{"compound": "Sc8P4Se3", "space_group": "C2/m", "method": "DFT-r2SCAN", "per-atom electron population of the occupied Sc(3d) states": 1.9, "mean energy of the filled scandium 3d states measured from the Fermi level [eV]": -2.91, "per-atom electron population of the occupied P(3p) states": 4.1, "mean energy of the filled phosphorus 3p states measured from the Fermi level [eV]": -3.37, "per-atom electron population of the occupied Se(4p) states": 4.7, "mean energy of the filled selenium 4p states measured from the Fermi level [eV]": -4.99}
{"compound": "manganese palladium antimonide (Mn2Pd6Sb)", "space_group": "C2/m", "method": "DFT-r2SCAN", "per-atom electron population of the occupied Mn(3d) states": 5.4, "mean energy of the filled manganese 3d states measured from the Fermi level [eV]": -3.26, "per-atom electron population of the occupied Pd(4d) states": 9.4, "mean energy of the filled palladium 4d states measured from the Fermi level [eV]": -2.95, "per-atom electron population of the occupied Sb(5s) states": 1.6, "mean energy of the filled antimony 5s states measured from the Fermi level [eV]": -10.40}
{"compound": "cesium manganese vanadium oxide (Cs3Mn3V4O16)", "space_group": "P-1", "method": "r2SCAN+U", "per-atom electron population of the occupied O(2p) states": 4.9, "occupied O 2p band center relative to the valence band maximum [eV]": -3.29}
{"compound": "K2Pb(BO3)2", "space_group": "R-3m", "method": "DFT-r2SCAN", "per-atom electron population of the occupied B(2p) states": 1.0, "occupied B 2p band center relative to the valence band maximum [eV]": -4.44, "per-atom electron population of the occupied O(2p) states": 5.0, "occupied O 2p band center relative to the valence band maximum [eV]": -2.79}
{"compound": "Ca4Ag2ZnGa intermetallic", "space_group": "R-3m", "method": "DFT-r2SCAN", "per-atom electron population of the occupied Ga(4p) states": 3.4, "mean energy of the filled gallium 4p states measured from the Fermi level [eV]": -1.12}
{"compound": "Mg2CuAu4In intermetallic", "space_group": "R-3m", "method": "DFT-r2SCAN", "per-atom electron population of the occupied In(5p) states": 2.9, "mean energy of the filled indium 5p states measured from the Fermi level [eV]": -3.81}
{"compound": "Ba2ThPoO6", "space_group": "R-3", "method": "DFT-r2SCAN", "per-atom electron population of the occupied Ba(5p) states": 5.9, "occupied Ba 5p band center relative to the valence band maximum [eV]": -12.15, "per-atom electron population of the occupied Th(6d) states": 1.5, "occupied Th 6d band center relative to the valence band maximum [eV]": -3.43, "per-atom electron population of the occupied Th(5f) states": 0.7, "occupied Th 5f band center relative to the valence band maximum [eV]": -2.41}
{"compound": "La2MgCu4Zn3", "space_group": "P-4m2", "method": "DFT-r2SCAN", "per-atom electron population of the occupied Zn(3d) states": 10, "mean energy of the filled zinc 3d states measured from the Fermi level [eV]": -7.35}
{"compound": "RaAuO2", "space_group": "C2/m", "method": "DFT-r2SCAN", "per-atom electron population of the occupied Au(5d) states": 9.1, "occupied Au 5d band center relative to the valence band maximum [eV]": -3.96, "per-atom electron population of the occupied O(2p) states": 5.2, "occupied O 2p band center relative to the valence band maximum [eV]": -2.81}
{"compound": "ordered Ti3In0.75Al0.25", "space_group": "P4/mmm", "method": "DFT-r2SCAN", "per-atom electron population of the occupied Ti(3d) states": 2.9, "mean energy of the filled titanium 3d states measured from the Fermi level [eV]": -1.46, "per-atom electron population of the occupied In(5s) states": 1.2, "mean energy of the filled indium 5s states measured from the Fermi level [eV]": -6.39, "per-atom electron population of the occupied In(5p) states": 2.9, "mean energy of the filled indium 5p states measured from the Fermi level [eV]": -2.44}
{"compound": "silver nickel telluride (AgNiTe2)", "space_group": "R-3m", "method": "DFT-r2SCAN", "per-atom electron population of the occupied Te(5p) states": 4.4, "mean energy of the filled tellurium 5p states measured from the Fermi level [eV]": -3.54}
{"compound": "mercury gallium aluminum sulfide (HgGaAlS4)", "space_group": "I-4", "method": "DFT-r2SCAN", "per-atom electron population of the occupied S(3p) states": 4.7, "occupied S 3p band center relative to the valence band maximum [eV]": -2.00}